DFT results

Crystal, Space group, Functional, Formation energy per atom [eV/atom]
Ac₂Ni₂O₅, Pbam, r2SCAN+U, -2.56